Computed values

| compound | functional | newly formed Ge–C bond distance in product 1 [Å] | Mayer bond order of the first product's new germanium–carbon bond | q_Hirshfeld(Ge) in product 1 [e] | d(Al–H) of the new bond in the second product [Å] | Mayer bond index for the Al-H bond formed in the second product | Al Hirshfeld charge (product 2) [e] |
|---|---|---|---|---|---|---|---|
| bimolecular gas-phase exchange GeH4 + Al(C2H5)3 → GeH3CH2CH3 + AlH(C2H5)2 | ωB97X-D3(BJ) | 1.95 | 1.02 | 0.27 | 1.60 | 0.95 | 0.54 |